## InGaZnO4 (amorphous, quench rate = 3 K/ps), 10 O atoms (those within 4 Å of the defect) at an O vacancy (charge +2; the missing O was bonded to 1 In, 1 Ga and 1 Zn; nearest metals Zn at 2.2 Å, Ga at 2.5 Å, In at 2.7 Å, Ga at 3.2 Å and In at 3.4 Å)
r²SCAN results
remark: not checked against measurements; a learned potential made the glass; without the cell's charged background, about 0.2 eV higher per unit of positive charge
average initial-state O 1s core-level binding energy shift relative to the same atoms in the defect-free structure: 0.36 eV

## amorphous In-Ga-Zn-O (In:Ga:Zn = 1:1:4), 12 O atoms (those within 4 Å of the defect) at an O vacancy (charge 0; the missing O was bonded to 4 Zn; nearest metals Zn at 1.5 Å, Zn at 1.8 Å, Zn at 1.9 Å, Zn at 3.2 Å and Zn at 3.3 Å)
r²SCAN results
remark: not checked against measurements; a learned potential made the glass
average initial-state O 1s core-level binding energy shift relative to the same atoms in the defect-free structure: -0.09 eV

## amorphous In-Ga-Zn-O (In:Ga:Zn = 4:2:3), 96 O atoms, defect-free, quenched sample 2
r²SCAN results
remark: not checked against measurements; a learned potential made the glass
average initial-state O 1s binding energy shift of the 10 atoms bonded to 2 In and 1 Ga, relative to the average over all O atoms: -0.15 eV
avg. O 1s ΔBE vs. overall mean (initial state, 10 sites bonded to 2 In + 1 Ga + 1 Zn): 0.14 eV
average initial-state O 1s binding energy shift of the 5 atoms bonded to 2 In and 1 Zn, relative to the average over all O atoms: -0.40 eV
average initial-state O 1s binding energy shift of the 13 atoms bonded to 2 In and 2 Zn, relative to the average over all O atoms: 0.11 eV
mean initial-state O 1s BE shift of the 4 atoms with 3 In nearest neighbors (vs. the overall O mean): -0.37 eV
average initial-state O 1s binding energy shift of the 9 atoms bonded to 3 In and 1 Zn, relative to the average over all O atoms: -0.05 eV

## amorphous In-Ga-Zn-O (In:Ga:Zn = 3:1:1), 13 non-hydroxyl O atoms (those within 4 Å of the defect) at interstitial H (charge +1; as a hydroxyl; nearest metals In at 2.4 Å, In at 2.8 Å, Zn at 2.8 Å, In at 2.8 Å and In at 2.9 Å)
r²SCAN results
remark: not checked against measurements; a learned potential made the glass; without the cell's charged background, about 0.2 eV higher per unit of positive charge
average initial-state O 1s core-level binding energy shift relative to the same atoms in the defect-free structure: 0.09 eV

## monoclinic HfO2(010) between W(110) electrodes, model's 3 O atoms bonded to two Hf and one W in the monoclinic HfO2(010) in a stack
PBEsol on r2SCAN geometries results
remark: atoms' shifts narrowly missed their lab check; one small model of the interface; the shift's zero is unsure by a few tenths of an eV
mean O 1s core-electron binding energy (CEBE) shift in the initial-state picture, relative to the mean CEBE 3–5.5 Å from the metal in monoclinic HfO2(010): 0.09 eV
min ΔE_init(O 1s) relative to the mean binding energy 3–5.5 Å from the metal in monoclinic HfO2(010): 0.02 eV
highest initial-state ΔEB(O 1s) relative to the mean EB between 3 and 5.5 Å from the metal in monoclinic HfO2(010): 0.18 eV

## amorphous In-Ga oxide (In:Ga = 3:1), 12 non-hydroxyl O atoms (those within 4 Å of the defect) at interstitial H (charge -1; as a hydroxyl; nearest metals In at 2.4 Å, In at 2.5 Å, In at 2.6 Å, Ga at 2.9 Å and In at 2.9 Å)
r²SCAN results
remark: not checked against measurements; a learned potential made the glass; it may ionize in a larger cell; metals trap two of the electrons, and in HSE06 such forms are almost never as stable as charge +1; without the cell's charged background, about 0.2 eV higher per unit of positive charge
average initial-state O 1s core-level binding energy shift relative to the same atoms in the defect-free structure: -0.07 eV

## amorphous In-Ga-Zn-O (In:Ga:Zn = 3:1:2), 11 O atoms (those within 4 Å of the defect) at an O vacancy (charge +2; the missing O was bonded to 3 In and 1 Zn; nearest metals In at 2.4 Å, In at 2.5 Å, In at 2.6 Å, Zn at 2.8 Å and In at 3.5 Å)
r²SCAN results
remark: not checked against measurements; a learned potential made the glass; without the cell's charged background, about 0.2 eV higher per unit of positive charge
average initial-state O 1s core-level binding energy shift relative to the same atoms in the defect-free structure: 0.20 eV

## amorphous In-Ga-Zn-O (In:Ga:Zn = 2:1:1), 14 O atoms (those within 4 Å of the defect) at an O vacancy holding one H (charge -1; as H on metal; the missing O was bonded to 3 In and 1 Zn; nearest metals In at 2.0 Å, In at 2.1 Å, Zn at 2.3 Å, In at 2.5 Å and Zn at 3.3 Å)
r²SCAN results
remark: not checked against measurements; a learned potential made the glass; it may ionize in a larger cell; metals trap two of the electrons, and in HSE06 such forms are almost never as stable as charge +1; includes a lasting rearrangement of the glass; without the cell's charged background, about 0.2 eV higher per unit of positive charge
average initial-state O 1s core-level binding energy shift relative to the same atoms in the defect-free structure: -0.15 eV

## amorphous Ga-Zn mixed oxide with a molar Ga-to-Zn ratio of 5:1, 12 O atoms (those within 4 Å of the defect) at an O vacancy (charge 0; the missing O was bonded to 3 Ga; nearest metals Ga at 1.5 Å, Ga at 1.9 Å, Ga at 2.5 Å, Ga at 3.1 Å and Ga at 3.5 Å)
r²SCAN results
remark: not checked against measurements; a learned potential made the glass
average initial-state O 1s core-level binding energy shift relative to the same atoms in the defect-free structure: -0.16 eV

## GaN/SiO2 heterostructure formed on the polar surfaces of GaN, model's 52 O atoms bonded to two Si in the amorphous SiO2 in a stack
PBEsol on HSE06 geometries results
remark: atoms' shifts narrowly missed their lab check; one small model of the interface
mean initial-state O 1s binding energy shift relative to the average in the amorphous SiO2 interior: 0.04 eV
minimum initial-state O 1s core-level shift relative to the mean line inside the amorphous SiO2: -0.32 eV
maximum initial-state O 1s core-level shift relative to the mean line inside the amorphous SiO2: 0.70 eV

## amorphous In-Ga-Zn-O (In:Ga:Zn = 5:1:6), 11 non-hydroxyl O atoms (those within 4 Å of the defect) at interstitial H (charge +1; as a hydroxyl; nearest metals Zn at 2.2 Å, Zn at 2.3 Å, Zn at 2.4 Å, In at 2.8 Å and In at 2.9 Å)
r²SCAN results
remark: not checked against measurements; a learned potential made the glass; without the cell's charged background, about 0.2 eV higher per unit of positive charge
average initial-state O 1s core-level binding energy shift relative to the same atoms in the defect-free structure: 0.21 eV

## amorphous Ga-Zn mixed oxide with a molar Ga-to-Zn ratio of 1:5, 13 O atoms (those within 4 Å of the defect) at an O vacancy (charge 0; the missing O was bonded to 4 Zn; nearest metals Zn at 1.5 Å, Zn at 1.6 Å, Zn at 2.3 Å, Zn at 2.4 Å and Zn at 3.6 Å)
r²SCAN results
remark: not checked against measurements; a learned potential made the glass
average initial-state O 1s core-level binding energy shift relative to the same atoms in the defect-free structure: -0.14 eV

## amorphous Ga-Zn oxide (Ga:Zn = 1:2), 12 non-hydroxyl O atoms (those within 4 Å of the defect) at interstitial H (charge +1; as a hydroxyl; nearest metals Zn at 2.5 Å, Zn at 2.5 Å, Zn at 2.5 Å, Zn at 2.9 Å and Ga at 2.9 Å)
r²SCAN results
remark: not checked against measurements; a learned potential made the glass; without the cell's charged background, about 0.2 eV higher per unit of positive charge
average initial-state O 1s core-level binding energy shift relative to the same atoms in the defect-free structure: 0.13 eV

## amorphous In-Zn mixed oxide with a molar In-to-Zn ratio of 1:1, 12 O atoms (those within 4 Å of the defect) at an O vacancy (charge 0; the missing O was bonded to 2 In and 1 Zn; nearest metals In at 1.7 Å, Zn at 1.7 Å, In at 1.8 Å, Zn at 3.4 Å and Zn at 3.5 Å)
r²SCAN results
remark: not checked against measurements; a learned potential made the glass
average initial-state O 1s core-level binding energy shift relative to the same atoms in the defect-free structure: 0.07 eV

## metal-insulator-metal stack (amorphous SiO2, W(110) electrodes, O excess of 1.8 atoms/nm²), model's 4 O atoms bonded to two W and one Si in the amorphous SiO2 in a stack
PBEsol on r2SCAN geometries results
remark: atoms' shifts narrowly missed their lab check; one small model of the interface; the stack has a lower, rebuilt form; the shift's zero is unsure by a few tenths of an eV
average initial-state O 1s core-level shift relative to the mean line in amorphous SiO2 3 to 5.5 Å from the metal: 0.30 eV
lower end of the range of initial-state O 1s XPS shifts relative to the mean line 3 to 5.5 Å away from the metal in amorphous SiO2: 0.20 eV
maximum initial-state O 1s core-level shift relative to the mean line in amorphous SiO2 3 to 5.5 Å from the metal: 0.34 eV

## amorphous In-Zn oxide (In:Zn = 5:1), 9 non-hydroxyl O atoms (those within 4 Å of the defect) at interstitial H (charge -1; as a hydroxyl; nearest metals Zn at 2.4 Å, Zn at 2.5 Å, In at 2.7 Å, In at 2.7 Å and In at 3.5 Å)
r²SCAN results
remark: not checked against measurements; a learned potential made the glass; it may ionize in a larger cell; metals trap two of the electrons, and in HSE06 such forms are almost never as stable as charge +1; includes a lasting rearrangement of the glass; without the cell's charged background, about 0.2 eV higher per unit of positive charge
average initial-state O 1s core-level binding energy shift relative to the same atoms in the defect-free structure: -0.14 eV